First-principles data

We ran r²SCAN on K3Bi3Te2SSe3 (No. 8) and found that its static εr is 45.
When BaCdOS (P63mc) is calculated with PBEsol+U, the static εr is 12.